Task: estimate the DFT-PBEsol result for rhombohedral Pt2RhSn4 (R-3m).
Answer: bulk modulus 128 GPa

Q: What does DFT-PBEsol give for Y2Cu2Te (P-6m2)?
A: The bulk modulus is 78 GPa.

Task: estimate the MACE-MPA-0 (machine-learned potential) result for rhombohedral AlGe4In3O14 (R-3m).
Answer: bulk modulus 187 GPa

Q: What does DFT-PBEsol give for tetragonal AlAsB2P2 (I-4m2)?
A: The bulk modulus is 124 GPa.

Q: What does DFT-PBEsol give for Zr2Co2Sn (Cmmm)?
A: The bulk modulus is 132 GPa.

Q: What does Stillinger-Weber (force field) give for monoclinic CdSSeTeZn2 (Cm)?
A: The bulk modulus is 70 GPa.

Task: estimate the PET-OMat-S (machine-learned potential) result for monoclinic Al3Ga2N5 (C2/m).
Answer: bulk modulus 232 GPa

Q: What does DFT-r2SCAN give for monoclinic N2O3Sc6 (C2/m)?
A: The bulk modulus is 167 GPa.